First-principles data

Task: estimate the AM05 result for MgLaAu₂Zn₂(101̄0) in P3̄m1 (3.9 Å thin film) (remark: doubtful: it includes the strain energy of another functional's geometry).
Answer: surface energy σ 1.44 J/m2

Task: estimate the r2SCAN+SOC result for gamma-SrRh₂As₂(100) (6.0 Å thin film) (remark: doubtful: it includes the strain energy of another functional's geometry).
Answer: surface energy σ 1.11 J/m2

Q: What does r²SCAN give for the (010) surface of La2YScO6 in P21/c (5.9 Å film)?
A: The surface energy σ is 1.15 J/m2.

Task: estimate the HSE12s result for ordered LaIn₀.₂₅Ga₀.₇₅(112̄0) in R3̄m (5.3 Å thin film) (remark: doubtful: it includes the strain energy of another functional's geometry).
Answer: surface energy σ 0.83 J/m2